First-principles data

Q: What does r2SCAN+rVV10 give for CaAl2(NH2)8 (Pc, #7)?
A: The exfoliation energy is 19.4 meV Å⁻², the exfoliation energy is 28 meV per atom, the monolayer IP is 4.90 eV, the χ (monolayer) is 1.28 eV and the monolayer thickness t (top to bottom atomic plane) is 8.21 Å.

Task: estimate the r2SCAN result for a (100)-oriented Mn2CoAl3 surface (P4/mmm, #123) (terminated by a half-occupied layer of Al, with Mn2Co beneath).
Answer: workfunction 4.01 eV

Q: What does r2SCAN with HSE06 band edges give for La-site Yb (Yb_La) in alpha-La2WO6 (Wyckoff position 2a (0, 0.04, 0))?
A: The 300 K emission peak width (FWHM) for capture of a VBM hole by the -1 charge state is 0.51 eV.

Task: estimate the r2SCAN with HSE06 band edges result for Mg on Cu's site in sulvanite Cu3VS4 (P-43m) (in the growth that favours it most).
Answer: defect formation enthalpy with the Fermi energy at midgap 1.55 eV

Q: What does HSE06 give for the (100) surface of BaSi2O5 (C2/c) (ending in half a plane of O over half a plane of SiO, half a plane of SiO, half a plane of O and O, from the bulk band edges)?
A: The VBM depth below vacuum is 8.52 eV.

Task: estimate the r2SCAN result for a (102)-oriented MnCoGa2 surface (P4/mmm, #123) (Ga-terminated, with MnCo beneath).
Answer: magnetic moment within the atomic spheres of the uppermost Mn atoms 3.78 Bohr magnetons and magnetic moment within the atomic spheres of the uppermost Co atoms 1.56 Bohr magnetons

Task: estimate the r2SCAN+rVV10 result for arsenic trioxide (P2_1/c, #14).
Answer: exfoliation energy 18.9 meV Å⁻², exfoliation energy 45 meV per atom, monolayer IP 6.32 eV and χ (monolayer) 1.57 eV

Q: What does r2SCAN with HSE06 band edges give for a Sm vacancy defect (Vac_Sm) in RbSmO2 (R-3m, #166)?
A: The PL FWHM (300 K, electron capture, initial charge -2) is 0.58 eV.

Q: What does r2SCAN give for Mg-site Al adjacent to Mg-site Al (Al_Mg–Al_Mg) in magnesium oxide (remark: at or just beyond a band edge in HSE06)?
A: The charge-state transition level (+2/0) referenced to the VBM is 6.09 eV.

Q: What does r2SCAN with HSE06 band edges give for a Mg interstitial (Mg_i) in β-magnesium molybdate (growth conditions most conducive to defect formation)?
A: The defect formation enthalpy with the Fermi energy at midgap is 0.89 eV.

Task: estimate the r2SCAN result for a (100)-oriented CrRh2Te4 surface (C2/m, #12) (terminated by a half-occupied layer of Cr, with 2 Te beneath).
Answer: workfunction 4.05 eV

Q: What does r2SCAN give for a neutral S vacancy defect (Vac_S) in Cu2BeGeS4 (I-42m, #121) (sulfur chemical potential at its upper limit)?
A: The unrelaxed defect formation energy is 3.38 eV and the variation of the total magnetic moment is 0.0 Bohr magnetons.

Task: estimate the r2SCAN with HSE06 band edges result for V on Ta's site in Aurivillius-phase SrBi2Ta2O9 (Cmc21) (remark: further charges may be stable).
Answer: charge-state transition level (+2/0) referenced to the VBM 0.89 eV, charge-state transition level (+2/0) under the CBM 2.86 eV, acceptor ionization energy (0/-1) 2.39 eV, charge-state transition level (0/-1) under the CBM 1.36 eV, charge-state transition level (-1/-2) referenced to the VBM 3.18 eV and charge-state transition level (-1/-2) under the CBM 0.57 eV

Task: estimate the r2SCAN+rVV10 result for a (010)-oriented CuSiF6·4H2O surface (P2_1/c, #14) (H-terminated, with H and O beneath).
Answer: outward relaxation of surface H atoms relative to the slab center -0.77 Å

Q: What does r2SCAN give for a (110)-oriented MgHfRhIr surface (F-43m, #216) (MgHfRhIr-terminated, with MgHfRhIr beneath)?
A: The mean in-plane tensile surface stress is 2.8 N/m.

Task: estimate the r2SCAN with HSE06 band edges result for a Sc interstitial (Sc_i) in SrSc2S4 (Pnma, #62) (growth conditions most conducive to defect formation) (remark: further charges may be stable).
Answer: defect formation enthalpy with the Fermi energy at midgap 1.47 eV

Q: What does r2SCAN give for post-perovskite MgGeO3 (Cmcm)?
A: The minimum Ge–O interatomic distance is 1.90 Å and the minimum Mg–O interatomic distance is 2.03 Å.

Q: What does r2SCAN+rVV10 with HSE06 band edges give for a Se vacancy defect (Vac_Se) in ScSbSe3 (R3m, #160) (Wyckoff 3a (0, 0, 0.82), at the chemical potential limit that most favors the defect) (remark: further charges may be stable)?
A: The formation energy in the +2 charge state with the Fermi level at the valence band maximum is 1.01 eV, the formation energy in the +1 charge state with the Fermi level at the valence band maximum is 1.41 eV and the formation energy in the -2 charge state with the Fermi level at the valence band maximum is 1.24 eV.

Q: What does HSE06 give for a vanadium antisite on the Zn site in BiZn2VO6 (P-1, #2) (on the 2i (0.28, 0.39, 0.67) site)?
A: The acceptor ionization energy (0/-1) is 3.05 eV and the charge-state transition level (0/-1) under the CBM is 1.00 eV.

Q: What does r2SCAN+rVV10 give for the (101) surface of BaMgBiF (P4/nmm) (ending in Ba over MgF, from the bulk band edges)?
A: The electron affinity is 1.55 eV.

Q: What does r2SCAN with HSE06 band edges give for Li on Zn's site in Y2ZnO4 (C2/m) (in the growth that favours it most)?
A: The formation energy in the +1 charge state with the Fermi level at the valence band maximum is 0.65 eV, the formation energy in the 0 charge state with the Fermi level at the valence band maximum is 0.94 eV and the formation energy in the -1 charge state with the Fermi level at the valence band maximum is 1.94 eV.

Q: What does r2SCAN+rVV10 give for a (100)-oriented lanthanum bismuthide surface (Fm-3m, #225) (LaBi-terminated, with LaBi beneath)?
A: The mean in-plane tensile surface stress is 0.8 N/m.

Task: estimate the r2SCAN result for Mg and Sc on each other's sites in MgSc2S4 (Fd-3m) (charge: 0).
Answer: formation energy of a pair of neighbouring anti-site defects 1.01 eV

Task: estimate the r2SCAN+rVV10 with HSE06 band edges result for Se-site I (I_Se) in barium diselenide (C2/c, #15).
Answer: charge-state transition level (+1/-1) referenced to the VBM 0.73 eV and charge-state transition level (+1/-1) under the CBM 0.90 eV